We ran DFT-r2SCAN on Ba4CrGeS8 (Pmc21) and found that its G is 15 GPa and its Young's modulus is 40 GPa.

We ran DFT-r2SCAN on bismuth metasilicate (Cmc2₁) and found that its G is 51 GPa and its Young's modulus is 125 GPa.

We ran DFT-r2SCAN on As1 Hf1 Rh1 (P6₃mc) and found that its G is 57 GPa and its Young's modulus is 152 GPa.

When BaSrNF (R3m) is calculated with r²SCAN+rVV10, the G is 29 GPa and the Young's modulus is 74 GPa.

We ran r²SCAN+rVV10 on N1 O1 Y2 (I4₁/amd) and found that its G is 118 GPa and its Young's modulus is 287 GPa.

We ran DFT-r2SCAN on Cu6PtO8 (P-1) and found that its G is 47 GPa and its Young's modulus is 126 GPa.

When C8 Hf4 Mg1 Nb6 Sn4 (P2/m) is calculated with DFT-r2SCAN, the G is 80 GPa and the Young's modulus is 201 GPa.

We ran DFT-r2SCAN on Ba1 Be1 Ca7 Mn15 P16 (Cm) and found that its G is 45 GPa and its Young's modulus is 110 GPa.

When CaF2 (Fm-3m) is calculated with r²SCAN+rVV10, the G is 45 GPa and the Young's modulus is 117 GPa. Experimentally, it has a shear modulus of 42.5 GPa (fluorite) and a Young's modulus of 96 GPa.

We ran r²SCAN+rVV10 on Ge1 Te4 Tl2 Zn1 (I4̄2m) and found that its G is 16 GPa and its Young's modulus is 40 GPa.

We ran r²SCAN+U on Cr1 Mo2 O10 Ta1 (P4/n) and found that its G is 60 GPa and its Young's modulus is 132 GPa.

We ran r²SCAN+rVV10 on In1 Ru2 Ta1 (Fm3̄m) and found that its G is 128 GPa and its Young's modulus is 327 GPa.

We ran r²SCAN+U on NaBa8Cu3(AsO4)7(SO4) (P1) and found that its G is 20 GPa and its Young's modulus is 54 GPa.

When KSr2PCl2 (P63/mmc) is calculated with DFT-r2SCAN, the G is 17 GPa and the Young's modulus is 42 GPa.

When Al5 As3 S3 (Pna2₁) is calculated with r²SCAN+rVV10, the G is 32 GPa and the Young's modulus is 80 GPa.

When Pa1 Pt8 (I4/mmm) is calculated with DFT-r2SCAN, the G is 54 GPa and the Young's modulus is 151 GPa.

When Al2 Cu3 Y1 (Cmmm) is calculated with DFT-r2SCAN, the G is 70 GPa and the Young's modulus is 175 GPa.

We ran DFT-r2SCAN on Nb3PbC2S2 (R-3m) and found that its G is 42 GPa and its Young's modulus is 115 GPa.

We ran DFT-r2SCAN on Al4 B4 O14 Sn1 Sr1 (P1̄) and found that its G is 28 GPa and its Young's modulus is 69 GPa.

We ran r²SCAN+rVV10 on Ba5 La3 Sb6 (P2₁) and found that its G is 23 GPa and its Young's modulus is 57 GPa.

When Hg1 Mg1 Te2 (Pmc2₁) is calculated with r²SCAN+rVV10, the G is 13 GPa and the Young's modulus is 34 GPa.

We ran r²SCAN+U on Ba6 Mn5 O42 P11 V2 (P1) and found that its G is 23 GPa and its Young's modulus is 61 GPa.

When Au1 O3 P1 (C2/c) is calculated with r²SCAN+rVV10, the G is 13 GPa and the Young's modulus is 34 GPa.

We ran DFT-r2SCAN on SrCu2O4 (I41/a) and found that its G is 48 GPa and its Young's modulus is 126 GPa.

We ran r²SCAN+rVV10 on Ca1 Hg1 P2 Sn2 (P3̄m1) and found that its G is 23 GPa and its Young's modulus is 58 GPa.

We ran DFT-r2SCAN on N8 Sc3 Ti4 W1 (Cm) and found that its G is 167 GPa and its Young's modulus is 414 GPa.

We ran DFT-r2SCAN on MgAl3SnN5 (I-4) and found that its G is 98 GPa and its Young's modulus is 248 GPa.

We ran DFT-PBEsol on Cu7 Ga1 La6 O14 (R3̄) and found that its G is 28 GPa and its Young's modulus is 77 GPa.

We ran DFT-r2SCAN on Ca3C3Se (P-6m2) and found that its G is 32 GPa and its Young's modulus is 83 GPa.

When H1 O5 Rb5 Si1 (C2/m) is calculated with DFT-r2SCAN, the G is 14 GPa and the Young's modulus is 38 GPa.

We ran r²SCAN+rVV10 on KPt2ZnGa2 (P4/nmm) and found that its G is 16 GPa and its Young's modulus is 43 GPa.

When KPb2BiSe2S2 (R-3m) is calculated with DFT-r2SCAN, the G is 22 GPa and the Young's modulus is 57 GPa.